DFT results

## Ge5S6 (R-3m)
r2SCAN+D4 results
shear modulus: 18 GPa
Young's modulus: 44 GPa

## Tl3GeTe3 (P-1)
r2SCAN results
shear modulus: 6 GPa
Young's modulus: 16 GPa

## BeSO4·4H2O (I-4c2)
r2SCAN+rVV10 results
shear modulus: 12 GPa
Young's modulus: 33 GPa

## RbHS3 (P2_1)
r2SCAN+rVV10 results
shear modulus: 6 GPa
Young's modulus: 17 GPa

## Hg3CdSe4 (Pmn2_1)
r2SCAN+rVV10 results
shear modulus: 12 GPa
Young's modulus: 35 GPa

## Ti2Ge (P6_3/mmc)
r2SCAN+rVV10 results
shear modulus: 86 GPa
Young's modulus: 213 GPa

## ScB12 (Fm-3m)
r2SCAN results
shear modulus: 203 GPa
Young's modulus: 467 GPa

## LiNbO3-type ZnSnO3 (R3c)
r2SCAN results
shear modulus: 85 GPa
Young's modulus: 221.4 GPa

## spinel ZnIn2O4 (Fd-3m)
r2SCAN+rVV10 results
shear modulus: 64 GPa
Young's modulus: 169 GPa

## Ag8Se (Cmmm)
r2SCAN+rVV10 results
shear modulus: 26 GPa
Young's modulus: 70 GPa

## B2 YMg (Pm-3m)
r2SCAN results
shear modulus: 26 GPa
Young's modulus: 66 GPa
observed: shear modulus = 26.8 GPa (Voigt average from measured stiffnesses)

## PrGaTe2 (P2_1/m)
r2SCAN results
shear modulus: 33 GPa
Young's modulus: 81 GPa

## YSc2S3 (P-3m1)
r2SCAN results
shear modulus: 55 GPa
Young's modulus: 141 GPa

## MgPd2Sn2 (P-3m1)
r2SCAN results
shear modulus: 44 GPa
Young's modulus: 114 GPa

## HfNb2C2 (R-3m)
r2SCAN results
shear modulus: 139 GPa
Young's modulus: 349 GPa

## CaZn2As2 (P-3m1)
r2SCAN+rVV10 results
shear modulus: 42 GPa
Young's modulus: 104 GPa